Within DFT-PBEsol, NaCuHgSiS4 [I-4] is found to have a volume of 21 Å³ per atom.